Simulation summary

dissociative electron ionisation of an isolated HCNH molecule giving neutral HNC, H⁺ and 2 outgoing electrons (parent molecule: iminomethyl radical) was studied in ωB97M-V//ωB97X-D3(BJ) (remark: not checked against measurements), where its 0 K thermochemical threshold energy equals 14.76 eV.
Within DFT-HSE06, an O vacancy near the interface of amorphous Al2O3 on amorphous In3GaZn2O8 (3.2 Å into the amorphous Al2O3 from interface 1, at a site bonded to 3 Al) (remark: one site in one model; one charge is only metastable; not converged with the cell's size; a lower structure may be missing; this method missed its lab check; includes rebonding) is found to have a mass-weighted displacement ΔQ between charge states +2 and 0 of 16.6 amu^½ Å.
the surface reaction Zn(C2H5)_ad → Zn_ad + C2H5_ad on W(110) was studied in r2SCAN+rVV10//rev-vdW-DF2 (remark: the same calculation in rev-vdW-DF2 missed its lab check), where its forward activation barrier from the adsorbed reactant equals 0.13 eV.
Within RPBE//r2SCAN+rVV10, the reaction butanal → C4H7O* + H* (by C-H scission) on bare Ru(0001) slab (A = 1.01 nm² per cell) (remark: not checked against measurements) is found to have an annealed-surface reaction energy, separated reactants to adsorbed products of -0.30 eV.
Within rev-vdW-DF2, the band of the antisymmetric Si-O stretch of O bonded to two Si (one mode per cell) at the reacting site after the step O-H* + Si(nPr)(OMe)3 → O-Si(nPr)(OMe)2* + MeOH on (101) surface of α-cristobalite SiO2 with 4.9 Q³ silanols/nm² (in-plane cell area of 1.6 nm²) (remark: such values missed their lab check in r2SCAN+rVV10; the product may have lower forms) is found to have a harmonic frequency ω of 1106 cm^-1.
Within optB88-vdW//rev-vdW-DF2, surface decomposition of CH3C(CH2)(CH3)N* to CH3C(CH2)CH3* + N* on the Si termination of Mo5Si3(110) (remark: not checked against measurements) is found to have a Δ_rE for separately adsorbed species of -0.25 eV.
The etch step CF3I(g) → CF3 (on 1 O and 1 Ti) + I (on 1 Ti) (CF3I breaking its C-I bond) on bare tetragonal SrTiO3(001), TiO2-ended (1.21 nm² cell) was studied in rev-vdW-DF2//r2SCAN+rVV10 (remark: not checked against measurements), where its activation energy E_a, referenced to the adsorbed state equals 1.88 eV, its apparent activation barrier relative to the separated reactants equals 1.45 eV, its activation barrier in the reverse direction equals 3.67 eV and its overall barrier height, max(E_j − E_i) for state j after state i equals 1.88 eV.
the H3O⁺-assisted cleavage of the Si–N bond of Si(NHSiH3)2F-NHSiH3 (a Si3N4 model cluster) by HF in water (3 more waters included explicitly, 1 mol dm⁻³ etchant with its components already associated, proceeds associatively) was studied in LC-ωPBE-D3(BJ)/SMD//B3LYP-D4 (remark: this method missed its lab check; ωB97M-V's Si-N barriers are far below those from measured etch rates), where its free energy of activation ΔG_act (25 °C, max. rise from reactants or any prior minimum) equals 43.8 kJ/mol and its log10 of the pseudo-first-order Eyring rate constant per bond in s⁻¹ at 25 °C and 1 mol/L preassociated etchant equals 5.1.